Computed values

gaseous Mo(CO), name: carbonylmolybdenum
functional: PBE0-D3(BJ)//ωB97X-D3(BJ)
remark: not checked against measurements; a ground state's spin is unsure
adiabatic electron affinity: 0.74 eV
anion vertical detachment energy: 0.76 eV

clean W(110) surface, bis(tert-butylimido)bis(dimethylamido)molybdenum adsorbed on a full inhibitor layer of butanal (bound by butanal → C4H7O* + ½ H2; 4.0 per nm²), 1.48 nm² supercell, gas pressure 10 Pa
functional: transition-state theory on optB88-vdW//r2SCAN+rVV10
remark: not checked against measurements; with estimated vibrations
log10 of the equilibrium fractional coverage by the intact molecule, ignoring reactions (250 °C): -7.2

a-InGaZnO$_{4}$ (low density, 4.75 g/cc), O atom (bonded to 3 In; 3.04 Å from the defect) at interstitial H (charge -1; as a hydroxyl; nearest metals Zn at 2.6 Å, In at 2.8 Å, In at 2.8 Å, Zn at 2.9 Å and Zn at 3.1 Å)
functional: LAK on r2SCAN geometries
remark: such values missed their lab check; a learned potential made the glass; it may ionize in a larger cell; metals trap two of the electrons, and in HSE06 such forms are almost never as stable as charge +1
quadrupole coupling C_Q of ¹⁷O: 5.19 MHz

Co at the Σ13 (320)[001] symmetric tilt grain boundary in fcc Cu, substituting for Cu, 4.34 solute atoms per nm²
functional: DFT-PBEsol
remark: the solute's site lies off the boundary plane
magnetic moment of the Co solute: 1.56 μB

MoO$_{2}$I$_{2}$ (space group No. 15)
functional: rev-vdW-DF2
remark: not checked against measurements; has imaginary modes; its phonons are doubtful
harmonic enthalpy of formation at 298 K (from solid Mo and O2 gas at 1 bar and I2 gas at 1 bar): -1.352 eV/atom

CH$_{2}$NH$_{2}$ on Si-terminated tetragonal WSi$_{2}$(112)
functional: optB88-vdW//rev-vdW-DF2
remark: the same calculation in rev-vdW-DF2 missed its lab check
formation energy (against CH4(g), NH3(g) and H2(g)): 0.29 eV

amorphous In-Ga-Zn oxide (In:Ga:Zn = 3:1:1), Zn atom (bonded to 4 O; 3.91 Å from the defect) at an O vacancy (charge 0; the missing O was bonded to 2 In and 1 Zn; nearest metals In at 2.0 Å, Zn at 2.1 Å, In at 2.6 Å, In at 2.7 Å and Ga at 3.4 Å)
functional: DFT-r2SCAN
remark: not checked against measurements; a learned potential made the glass; it may ionize in a larger cell; with the core hole its sign may differ
initial-state Zn 1s binding-energy shift (relative to its element's mean in the defect-free film): 0.25 eV
initial-state Zn 1s binding-energy shift (relative to the same atom without the defect): -0.02 eV

the reaction NH2* → NH* + H* on Si-terminated C49-TiSi2(021) (axes a < c < b)
functional: optB88-vdW//rev-vdW-DF2
remark: not checked against measurements
reaction energy (each species adsorbed separately): 0.06 eV